Computed values

When a Ba$_{0.5}$Sr$_{0.5}$Zr$_{0.5}$Sn$_{0.5}$O$_{3}$/Pb$_{0.5}$Sr$_{0.5}$SnO$_{3}$ heterostructure, coherently strained to (001)-oriented Ba$_{0.5}$Sr$_{0.5}$Zr$_{0.5}$Sn$_{0.5}$O$_{3}$ is calculated with a dielectric-dependent hybrid + spin-orbit coupling, the hole barrier from the first layer into the second is -0.941 eV, the computed first layer's gap is 6.58 eV and the computed second layer's gap is 3.13 eV.
We ran r²SCAN+rVV10 with HSE06 band edges on the TiN (100)/SiC$_{2}$N$_{4}$ (100) interface (remark: this method failed a lab check: a barrier's change between two metals on one substrate) and found that its electron barrier is 2.48 eV and its hole barrier is 3.09 eV.
When a Ge/In$_{0.3125}$Al$_{0.6875}$As$_{0.375}$P$_{0.625}$ heterostructure, coherently strained to (110)-oriented GaAs is calculated with HSE06 + spin-orbit coupling, the hole barrier from the first layer into the second is 1.23 eV, the computed first layer's gap is 0.711 eV and the computed second layer's gap is 2.00 eV.
We ran r²SCAN+rVV10 with HSE06 band edges on PtS$_{2}$ (0001)/t-HfO$_{2}$ (101) and found that its valence offset (film less substrate) is 1.77 eV and its conduction offset (film less substrate) is -3.33 eV.
When the CuTe (001)/Si$_{2}$N$_{2}$O (110) interface is calculated with r²SCAN+rVV10 with HSE06 band edges (remark: this method failed a lab check: a barrier's change between two metals on one substrate), the electron barrier is 4.39 eV and the hole barrier is 2.26 eV.
We ran r²SCAN+rVV10 with HSE06 band edges on P21/m TiS3(001) on F-43m TiCoSb(110) and found that its valence offset (film less substrate) is 0.170 eV and its conduction offset (film less substrate) is -0.144 eV.
When 1L-Bi$_{2}$Se$_{3}$/TiTe$_{2}$ is calculated with r²SCAN+rVV10, the unrelaxed work of separation is 0.248 J/m², the spacing is 3.48 Å, the work function of the contact is 5.01 eV and the change of vacuum level on adding the sheet is 0.0398 eV.
When amorphous La0.7Zr0.3O1N0.43 on 4H-SiC is calculated with DFT (r2SCAN) (remark: a learned potential made the glass), the insulator density is 5.67 g/cm³ and the insulator's optical permittivity is 4.91.
When R-3m CaCN2(01-12) on I-42d CuInSe2(103) is calculated with r²SCAN+rVV10 with HSE06 band edges, the valence offset (film less substrate) is -1.72 eV and the conduction offset (film less substrate) is 2.39 eV.
When Pt(111) on YF3(010) (β-YF3 structure) is calculated with r²SCAN+rVV10 (remark: this method failed a lab check: a work of adhesion's change between two substrates), the work of separation is 0.450 J/m², the work of adhesion (at most twice the metal's surface energy) is 0.450 J/m² and the contact angle is 142 degrees.
When the K$_{2}$Se (111)/TiS$_{2}$ (0001) interface is calculated with r²SCAN+rVV10, the work of separation is 0.416 J/m², the shortest distance across is 3.04 Å and the interface dipole is -2.91 eV.
We ran HSE06 + spin-orbit coupling on a Zn$_{0.5625}$Hg$_{0.4375}$S/Zn$_{0.5}$Cd$_{0.125}$Mg$_{0.375}$S$_{0.75}$Se$_{0.125}$Te$_{0.125}$ heterostructure, coherently strained to (001)-oriented GaAs and found that its electron barrier from the first layer into the second is 0.952 eV, its hole barrier from the first layer into the second is -0.00980 eV, its computed first layer's gap is 1.71 eV and its computed second layer's gap is 2.66 eV.
We ran r²SCAN+rVV10 on the Sr$_{2}$Ta$_{2}$O$_{7}$ (010)/VFeSb (110) interface and found that its work of separation is 1.04 J/m², its shortest distance across is 1.95 Å and its interface dipole is -0.990 eV.
We ran HSE06 with r²SCAN's spin-orbit shift on Mo0.75W0.25Se2 on HfSe2 and found that its computed lower sheet's gap is 1.13 eV and its computed upper sheet's gap is 1.78 eV.
When cubic C (110)/LuNiSb (110) is calculated with r²SCAN+rVV10 with HSE06 band edges, the valence offset (film less substrate) is -1.17 eV and the conduction offset (film less substrate) is 3.79 eV.
We ran r²SCAN+rVV10 with HSE06 band edges on Mo(110) on SrO(110) (rock salt structure) and found that its electron barrier is 0.869 eV.
When the Nb (110)/AlP (110) interface is calculated with r²SCAN+rVV10, the shortest distance across is 2.43 Å and the interface dipole is 0.190 eV.
When MgI$_{2}$ (01$\bar{1}$1)/tetragonal BaTiO$_{3}$ (100), coincidence cell 3 is calculated with r²SCAN+rVV10 with HSE06 band edges, the valence offset (film less substrate) is 1.97 eV and the conduction offset (film less substrate) is 2.82 eV.
When P63/mmc Os(10-10) on Fm-3m LiH(100) is calculated with r²SCAN+rVV10 (remark: this method failed a lab check: work of separation), the work of separation is 2.36 J/m².
When rhombohedral LaAlO$_{3}$ (0001)/GaGeTe (0001) is calculated with r²SCAN+rVV10 with HSE06 band edges, the valence offset (film less substrate) is -2.57 eV and the conduction offset (film less substrate) is 1.87 eV.
We ran HSE06 + spin-orbit coupling on In0.125Ga0.875As/In0.1875Al0.1875Ga0.625As0.75Sb0.25 on GaAs(001) and found that its electron barrier from the first layer into the second is 0.218 eV, its hole barrier from the first layer into the second is -0.297 eV, its computed first layer's gap is 1.09 eV and its computed second layer's gap is 1.01 eV.
We ran r²SCAN+rVV10 on Fm-3m Rh(111) on I4/mmm In(001) and found that its work of separation is 3.19 J/m², its shortest distance across is 2.62 Å and its contact potential is 1.05 eV.
When the Ni$_{2}$Ge (001)/YOF (0001) interface is calculated with r²SCAN+rVV10, the shortest distance across is 2.13 Å and the interface dipole is 0.860 eV.
When the TiO$_{2}$ (112) (I4$_{1}$/amd)/SrWO$_{4}$ (001) interface is calculated with r²SCAN+rVV10, the work of separation is 1.33 J/m², the shortest distance across is 2.20 Å and the interface dipole is 1.26 eV.